Calculated properties

compound; symmetry; functional; result
Na2SrAg2As2; R-3m; r²SCAN; "abs(C_Q) for As 52.4 MHz; maximum arsenic nuclear quadrupole resonance (NQR) frequency 26.2 MHz"
Y₂Ir₃CuP₄ (yttrium iridium copper phosphide); P4̄m2; r²SCAN; interband ε_2 averaged over 800–2500 nm 28
NbFe₆P₄ (niobium iron phosphide); P6̄m2; r²SCAN; "elastic stiffness constant C11 288 GPa; elastic stiffness constant C12 83.3 GPa; elastic stiffness constant C13 104 GPa; elastic stiffness constant C33 314 GPa; elastic stiffness constant C44 103 GPa"
ZrTi₂Si (zirconium titanium silicide); Cmcm; r²SCAN; "L* value 76; CIE a* 0.00; CIE b* 2; chroma in the CIE L*a*b* colour space 2"
K2WBr2Cl4; I4/m; r2SCAN+U+rVV10; "electron DOS effective mass 3.1 mₑ; effective conduction band density of states (300 K) 1.4e+20 per cm³; energy of the next same-spin conduction band above the lowest conduction band 1.00 eV; effective mass of holes 12 mₑ; m_dh* 12 mₑ; effective density of states for holes at room temperature 1e+21 per cm³"
Ag₂CoGaF₇ (silver cobalt gallium fluoride); Imma; r2SCAN+U; "number of electrons in occupied 4d states per Ag atom 10; occupied Ag 4d band centre relative to the VBM -1.11 eV; number of electrons in occupied 3d states per Co atom 7.1; occupied Co 3d band centre relative to the VBM -2.20 eV; number of electrons in occupied 4s states per Ga atom 0.4; occupied Ga 4s band centre relative to the VBM -7.78 eV"
In2Bi; I4/mmm; r2SCAN+rVV10; "interband ε_2 at 0.5 eV 67; interband ε_2 at 0.75 eV 66; interband ε_2 at 1 eV 55; interband ε_2 at 1.25 eV 44; interband ε_2 at 1.5 eV 28; interband ε_2 at 2 eV 22"
CsPuRuO₆ (cesium plutonium ruthenium oxide); Imma; r2SCAN+U; net magnetic moment μ 0.22 μB per atom
TiPo; P6₃/mmc; r²SCAN; nearest-neighbour Ti–Po distance 2.97 Å
Ti2Bi; I4/mmm; r²SCAN; "L* value 80; CIE a* 1; CIE b* 1; chroma in the CIE L*a*b* colour space 2"
AuSnP₂ (gold tin phosphide); C2/m; r²SCAN; elastic stiffness constant C46 0.8 GPa
La₃EuZr₄O₁₄ (lanthanum europium zirconium oxide); R3̄m; r2SCAN shifted to the HSE06 gap; "refractive index for 589 nm light polarised normal to the c axis 2.01; real part of the refractive index for E ∥ c at 589 nm 2.00"
Sc₃ZrCo₄ intermetallic; P4/mmm; r²SCAN; V/N 15.7 Å^3/atom
Pd₁₂In₃Al intermetallic; P4/mmm; r²SCAN; "L* value 86; CIE a* -2; CIE b* 6; chroma in the CIE L*a*b* colour space 7"
Na₂PaCl₆ (sodium protactinium chloride); P4₂/mnm; r2SCAN+rVV10 shifted to the HSE06 gap; "direct absorption onset at α = 1 μm⁻¹ 4.87 eV; calculated E_onset − E_g 1.42 eV; direct absorption onset at α = 10 μm⁻¹ 6.64 eV; linear absorption coefficient (direct transitions, 589 nm) 0.00 per μm; maximum theoretical PV efficiency for a 0.5-micrometer-thick absorber (direct absorption only) 0.2 %"
Y2ScPdO; P4/mmm; r²SCAN; ρ × λ (worst axis) 23.8 ×10⁻¹⁶ Ω m²